Simulation summary

According to DFT (LDA), Ta incorporated on the Ga sublattice (TaGa) in chalcopyrite CuGaS2 in No. 122 (1 in 8) (remark: doubtful: the moment doesn't fit the electron count, so bands are partly filled on this k-mesh) has a calculated largest energy gap near the Fermi level of 0.770 eV and a calculated gap between the highest occupied and lowest unoccupied levels of 0.000 eV. In experiments on undoped CuGaS2 (chalcopyrite, I-42d), the band gap is 2.4 eV (direct).